Simulation summary

We ran r2SCAN meta-GGA on Cu$_2$NiAl (space group Pmma) and found that its density is 7.57 g/cm³, its energy above competing phases is 43 meV/atom, its cohesive energy is 4.30 eV/atom and its states at Fermi level is 0.36 per eV per atom. When LaYPd$_2$As$_2$O$_2$ (space group P4mm) is calculated with r2SCAN meta-GGA, the density is 7.29 g/cm³, the energy above competing phases is 67 meV/atom, the cohesive energy is 5.48 eV/atom and the states at Fermi level is 0.37 per eV per atom. When Zr$_8$Pb$_5$C$_6$ (space group R3m) is calculated with r2SCAN meta-GGA, the density is 8.73 g/cm³, the energy above competing phases is 15 meV/atom, the cohesive energy is 6.30 eV/atom and the states at Fermi level is 0.30 per eV per atom. When Mg$_2$Sn$_5$Se$_{12}$ (space group P2/m) is calculated with r²SCAN+rVV10, the density is 5.36 g/cm³, the energy above competing phases is 31 meV/atom and the cohesive energy is 3.42 eV/atom.